{"formula": "ordered In0.5Al0.5Se", "sg": "#15", "xc": "HSE06 hybrid DFT", "lattice constant a [Å]": 10.40, "lattice constant b [Å]": 8.620, "lattice constant c [Å]": 6.160, "density [g/cm³]": 4.450, "mean distance to the nearest neighbour [Å]": 2.569, "β of the conventional cell [°]": 125.9}
{"formula": "La2Sb(100)", "sg": "#139", "case": "4.6 Å film", "xc": "r2SCAN meta-GGA", "density of states within about 0.2 eV of the Fermi level [states/eV per atom]": 1.766}